crystal & symmetry & theory & remark & orientationally averaged effective hole mass (harmonic average) [m₀] \\
\hline
MgRa$_2$F$_6$ & I4/mmm & OFR2 & doubtful & 3.211 \\
In$_2$BP$_3$ & I$\bar{4}$m2 & LAK & - & 0.230 \\